DFT results

## AuLiCuPSe4 in I-4, tetragonal
MACE-MPA-0 (machine-learned potential) results
enthalpy of formation: -0.30 eV atom⁻¹

## yttrium niobate in Cmmm, orthorhombic
LDA results
remark: doubtful: it includes the strain energy of another functional's geometry
enthalpy of formation: -3.38 eV atom⁻¹